Calculated properties

According to GW (G0W0@HSE06), GeSeS (Pmmn) (4 + 4 superlattice) has a median energy of the optical transitions of 7.027 eV.
According to EAM (force field), Ni2Pd (P-3m1) has a volume of 12.5 Å³/atom.